formula, symmetry, case, lab value, functional, remark, result
CoNaK2N6O12, Fm-3, "neutral O vacancy (V_O), 44-atom cell, from the pure elements", -, PBEsol, -, formation energy 2.1 eV
MgZr2Ti, P4/mmm, "neutral H interstitial, 36-atom cell, from the pure elements", -, LDA, doubtful: it includes the strain energy of another functional's geometry, formation energy -1.1 eV
BeCdSi2P4, Ama2, -, -, r2SCAN, -, formation energy -0.2 eV per atom
Sn2In4Au3, P-3m1, "neutral Sn self-interstitial (Sn_i), 36-atom cell, from the pure elements", -, PBEsol, -, formation energy 1.7 eV
CdHg4Se2Te3, I-4m2, "(100) surface, 6.8 Å film", -, r2SCAN+D4, doubtful: it includes the strain energy of another functional's geometry, surface energy 0.3 J/m²
IrFe4 (110) surface, I4/m, 4.6 Å film, -, PET-OMat-S (machine-learned potential), -, surface energy 2.5 J/m²
orthorhombic BaSi2, -, "substitutional F impurity at the Si site (F_Si) (site 1 of 3), 3.12% F", -, HSEsol, doubtful: the result may have an error that comes from the set-up or the analysis, largest spin moment on one atom 0.110 μB
Tl2LaRbI6, R3, "neutral La-on-Tl antisite (La_Tl) (site 1 of 2), 30-atom cell, from the pure elements", -, PBEsol, -, formation energy -0.1 eV
AuPd5As, P4/mmm, -, -, HISS, -, density of states within about 0.4 eV of the Fermi level 0.320 states/eV per atom
ordered InP0.2As0.2Sb0.6, Imm2, "neutral Sb vacancy (V_Sb) (site 1 of 3), 30-atom cell, from the pure elements", -, PET-MAD-S 1.6 (machine-learned potential), -, formation energy 2.3 eV
SnZrS4, Pmn21, "atomically thin sheet, 2 layers", -, LDA, -, calculated band gap 0.2 eV
SnCs2Cl4Br2 (100) surface, I4/mmm, 15.0 Å film, -, N12, doubtful: it includes the strain energy of another functional's geometry, surface energy 0.0 J/m²
PdSc2, Fd-3m, "substitutional Hf impurity at the Sc site (Hf_Sc) (14-fold site), 1 in 16", -, HSE06, doubtful: it includes the strain energy of another functional's geometry, substitution energy 0.5 eV
chalcopyrite MgSiP2, -, "substitutional Ca impurity at the Mg site (Ca_Mg), 1 in 10", "undoped MgSiP2 (chalcopyrite, I-42d): band gap 2.03 eV", DD-PBE0, -, calculated widest gap near the Fermi level 2.006 eV; calculated gap between filled and empty levels 2.006 eV
Zr10IrSb5, C2, "Ta substituting for Zr (site 4 of 6), 1 in 20", -, r2SCAN, -, lattice constant a 12.42 Å; lattice constant b 11.14 Å; lattice constant c 5.585 Å; mean distance from the doped site to its 15 nearest neighbours 3.272 Å; change in volume per atom -0.884 %
ordered BeZn2S0.5Se2.5, P3m1, "neutral S-on-Se antisite (S_Se) (site 4 of 5), 48-atom cell, from the pure elements", -, PET-MAD-S 1.6 (machine-learned potential), -, formation energy -0.4 eV